DFT results

compound	space group	system	functional	remark	result
Zr5TiN6	C2/m	Nb-on-Zr substitution (NbZr) (site 1 of 3), 1 in 15	r2SCAN+SOC	-	electronic DOS in a window of about ±0.4 eV centered on the Fermi energy 0.374 states/eV per atom
Y4AsP2	P21/m	-	HSE06 hybrid DFT	-	electronic DOS in a window of about ±0.4 eV centered on the Fermi energy 0.449 states/eV per atom
B2 TiRu	Pm-3m	Pb-on-Ru substitution (PbRu), 12.5% Pb	DFT (PBEsol)	-	electronic DOS in a window of about ±0.4 eV centered on the Fermi energy 0.680 states/eV per atom
Ti4W4C5	R3m	Zr substituting for Ti (3-fold site), 1 in 8	DFT (PBEsol)	-	electronic DOS in a window of about ±0.4 eV centered on the Fermi energy 0.459 states/eV per atom
Mg2Sc3Hf	P4/mmm	-	DFT (PBEsol)	-	electronic DOS in a window of about ±0.4 eV centered on the Fermi energy 1.117 states/eV per atom
WMoRuNi	Pmm2	-	r2SCAN meta-GGA	-	electronic DOS in a window of about ±0.4 eV centered on the Fermi energy 0.932 states/eV per atom
Ag2In5	I4/mmm	Al substituting for In (site 2 of 3), 1 in 25	HSE12	-	electronic DOS in a window of about ±0.4 eV centered on the Fermi energy 0.336 states/eV per atom
Y4PtIn3	P4/mmm	-	HISS	-	electronic DOS in a window of about ±0.4 eV centered on the Fermi energy 0.459 states/eV per atom
Fe5Pt2PdNi2	P4/mmm	Co-on-Pt substitution (CoPt), 12.5% Co	DFT (PBEsol)	-	electronic DOS in a window of about ±0.4 eV centered on the Fermi energy 0.855 states/eV per atom; spin polarization near the Fermi level -42.24 %; net spin magnetization integrated over the cell 65.13 μB; largest local spin magnetic moment μ_spin 2.798 μB
Zr2PdAl3	P6_3/mmc	-	DFT (PBEsol)	-	electronic DOS in a window of about ±0.4 eV centered on the Fermi energy 0.841 states/eV per atom
In4N2PAs	P3m1	Te-on-P substitution (TeP), 1 in 4	r2SCAN meta-GGA	-	electronic DOS in a window of about ±0.4 eV centered on the Fermi energy 0.089 states/eV per atom
Sc3VRu4	P4/mmm	La-on-Sc substitution (La_{Sc}) (14-fold site), 1 in 12	r2SCAN+SOC	-	electronic DOS in a window of about ±0.4 eV centered on the Fermi energy 0.515 states/eV per atom
L12 TiPt3	-	-	rev-vdW-DF2	doubtful: the average over energy may be far from the value at the Fermi level itself, and can even change the other way	electronic DOS in a window of about ±0.4 eV centered on the Fermi energy 0.767 states/eV per atom
PdCu2In	P4/mmm	Co-on-Cu substitution (CoCu), 1 in 16	HSE06 hybrid DFT	-	electronic DOS in a window of about ±0.4 eV centered on the Fermi energy 0.283 states/eV per atom; spin polarization near the Fermi level 1.27 %; net spin magnetization integrated over the cell 1.584 μB; largest local spin magnetic moment μ_spin 1.937 μB
IrCoCu2Al6	P3m1	neutral Co-site vacancy (VCo), 40-atom cell	DFT-LDA	-	electronic DOS in a window of about ±0.4 eV centered on the Fermi energy 0.276 states/eV per atom
TiPd3Zn4	P4/mmm	-	BEEF-vdW	-	electronic DOS in a window of about ±0.4 eV centered on the Fermi energy 0.544 states/eV per atom
Cu4GaGe	Imma	Pt-on-Cu substitution (PtCu) (next to 7 Cu, 4 Ga and 1 Ge), 3.12% Pt	r2SCAN+D3(BJ)	doubtful: the cells may differ in a second way, such as a distortion that only some of them made, so their differences needn't come from the stated change	electronic DOS in a window of about ±0.4 eV centered on the Fermi energy 0.229 states/eV per atom
LuIrAl	P-62m	-	OFR2	-	electronic DOS in a window of about ±0.4 eV centered on the Fermi energy 0.598 states/eV per atom
CsCl-type PdCu	-	Re-on-Cu substitution (ReCu), 1 in 16	DFT-LDA	-	electronic DOS in a window of about ±0.4 eV centered on the Fermi energy 0.540 states/eV per atom
Hf4BN3	Pm-3m	neutral N self-interstitial (N_{i}), 32-atom cell	DFT-LDA	-	electronic DOS in a window of about ±0.4 eV centered on the Fermi energy 0.249 states/eV per atom
VSb2Se4	P-1	Mo-on-vanadium substitution (Mo_{V}) (site 1 of 2), 1 in 4	r2SCAN+rVV10	-	electronic DOS in a window of about ±0.4 eV centered on the Fermi energy 0.344 states/eV per atom; spin polarization near the Fermi level 10.35 %; net spin magnetization integrated over the cell 11.22 μB; largest local spin magnetic moment μ_spin 2.573 μB
Ti3FeAl3Si2	P31m	As-on-Si substitution (AsSi), 1 in 6	rMS-RPBEl	-	electronic DOS in a window of about ±0.4 eV centered on the Fermi energy 0.720 states/eV per atom
nickel monosilicide	Pmmn	Al-on-Si substitution (AlSi), 25% Al	WC	-	electronic DOS in a window of about ±0.4 eV centered on the Fermi energy 0.221 states/eV per atom
PdIn2	C2/m	Sn-on-In substitution (SnIn) (11-fold site), 1 in 24	TM	-	electronic DOS in a window of about ±0.4 eV centered on the Fermi energy 0.371 states/eV per atom